formula & symmetry & method & net spin moment [μB/atom] \\
\hline
As5CrLa3 & #193 & r²SCAN+rVV10 & 0.00 \\
BiLuO6W & #7 & HSE06 & 0.00 \\
CdCr2Te4 & #227 & r2SCAN & 0.86 \\
Bi2LuMgRh4 & #166 & r2SCAN & 0.23 \\
Cs2EuMg2Te4 & #46 & PBE & 0.78 \\
FeLiO2 & #186 & r²SCAN+U & 0.00 \\
β-GeN2Sr2 & - & r2SCAN & 0.00 \\
Bi4Hg3Sr3 & #220 & r²SCAN+rVV10 & 0.00 \\